First-principles data

r2SCAN predicts that Co13Ir2 in P-1, No. 2 has a formation energy per atom of 0.0 eV/atom.
r²SCAN+rVV10 predicts that SrAg2SnS4 in I222, No. 23 has a formation energy per atom of -0.9 eV/atom.
r2SCAN predicts that a (210) slab of Ho2Pd2In in P4/mbm, No. 127 has a surface energy γ of 1.3 J m⁻².
PBEsol gives W24Mo7Sn in Fm-3m, No. 225 a mean atomic volume of 16 Å3/atom.
r2SCAN predicts that SrGeTeO6 in P312, No. 149 has a rigidity modulus of 56 GPa and a Young's modulus E of 144 GPa.
r2SCAN predicts that V6CrGa in I4/mmm has a mean atomic volume of 13 Å3/atom.
r2SCAN gives TaPd6Ag in P4/mmm, No. 123 a bulk modulus of 180 GPa.
r2SCAN gives a (112) slab of Zr2Ni3Rh3 in Pmmm, No. 47 an E_ads of CO (r2SCAN) of -2.514 eV.
r2SCAN predicts that a (101) slab of beta-PdZn in P4/mmm, No. 123 has a molecular H2S adsorption energy (DFT, r2SCAN) of -0.29 eV.
HSEsol gives ZrNbO4F in Cc, No. 9 a formation energy per atom of -3.3 eV/atom.
r²SCANh gives Er3Cu3Sb4 in I-43d (remark: 4f levels left out) a calculated electronic band gap of 0.8 eV.
r2SCAN predicts that ZrNb3Al2C2 in P3m1 has a bulk modulus of 171 GPa.
PBEsol predicts that Nb3Al2C in P4_132, No. 213 has a bulk modulus of 201 GPa.
r2SCAN gives cubic hafnium molybdate in P2_13, No. 198 a rigidity modulus of 32 GPa and a Young's modulus E of 87 GPa.
r2SCAN gives a (10-12) slab of LaScCu2Si2 in P-3m1, No. 164 a surface energy γ of 1.3 J m⁻².
r²SCAN+rVV10 predicts that Sr2ZnAsN in P4/mmm has a mean atomic volume of 21 Å3/atom.